First-principles data

According to SevenNet-0 (machine-learned potential), Na4AuH3 [Fmmm] (remark: without LO-TO splitting) has a top zone-centre optical mode of 651 1/cm.
At the r2SCAN level, H-type La2Si2O7 [P-1] (+1.6% uniaxial strain along [010], other dimensions held) (remark: without LO-TO splitting) shows a top zone-centre optical mode of 1024 1/cm.
According to PBEsol, Bi5SiS4 [I4/m] (remark: without LO-TO splitting) has a top zone-centre optical mode of 244 1/cm.
At the PET-MAD-S 1.6 (machine-learned potential) level, Hf5Au [C2/m] (remark: without LO-TO splitting) shows a top zone-centre optical mode of 143 1/cm.
At the BLYP+D3(BJ) level, Zn3SSeTe [Imm2] (remark: without LO-TO splitting) shows a top zone-centre optical mode of 295 1/cm.
At the PET-MAD-S 1.6+D3(BJ) (machine-learned potential) level, CaSbSe2F [P4/nmm] (remark: without LO-TO splitting) shows a top zone-centre optical mode of 347 1/cm.
According to MACE-MPA-0 (machine-learned potential), PaAsSe [P4/nmm] (remark: without LO-TO splitting) has a top zone-centre optical mode of 167 1/cm.
At the MACE-MPA-0 (machine-learned potential) level, K4CuCl5 [R3m] (remark: without LO-TO splitting) shows a top zone-centre optical mode of 247 1/cm.
According to MACE-MPA-0 (machine-learned potential), MnCo2Al3 [P4/mmm] (remark: without LO-TO splitting) has a top zone-centre optical mode of 354 1/cm.
According to SevenNet-0 (machine-learned potential), FeGaSi2 [Cmcm] (remark: without LO-TO splitting) has a top zone-centre optical mode of 324 1/cm.
At the rVV10 level, C16H6N4O4 [P21] (remark: without LO-TO splitting) shows a top zone-centre optical mode of 3191 1/cm.
According to SevenNet-0 (machine-learned potential), CoNiAg [P3m1] (remark: without LO-TO splitting) has a top zone-centre optical mode of 271 1/cm.